Calculated properties

At the HISS level, a two-dimensional (2D) nanosheet of Cl2 P1 Rh1 (space group P3m1) (layer count 3) (remark: doubtful) shows an ionization energy of 8.27 eV.
According to HISS+SOC, a two-dimensional (2D) nanosheet of As1 I1 Te1 (space group P2_1/m) (layer count 2) has an ionization energy of 5.92 eV.
At the HSE06 hybrid DFT level, the Ag1 Cd2 Ga1 Se4 (100) surface (space group I-42m) (thickness t = 15.0 Å) shows an ionization energy of 6.48 eV.
According to r2SCAN+D3(BJ), a two-dimensional (2D) nanosheet of Ni1 O2 (space group P6_3mc) (layer count 4) has an ionization energy of 8.48 eV.
According to r2SCAN+D3(BJ), a two-dimensional (2D) nanosheet of Cd1 I3 Li1 (space group C2/m) (1L) has an ionization energy of 6.79 eV.
According to r2SCAN meta-GGA, the Ag1 O4 P1 Zn1 (100) surface (space group I-4) (thickness t = 12.8 Å) has an ionization energy of 7.17 eV.
According to HSE06 hybrid DFT, the As1 Nd1 O1 Zn1 (101) surface (space group P4/nmm) (thickness t = 3.6 Å) (remark: doubtful: this k-mesh is coarse for a metal) has an ionization energy of 4.11 eV.
At the HISS level, a slab cut parallel to the (001) plane of TlCO2H (thickness ≈ 9 Å, S substituted for the outermost O) shows an ionization energy of 6.86 eV.